DFT results

At the DD-r2SCAN level, Mn on Si's site in 3C-SiC [F-43m] (net spin 3 μB at charge 0 and 4 μB at charge -1) (remark: such values missed their lab check) shows an emission FWHM at 0 K for hole capture in charge state -1 of 0.36 eV.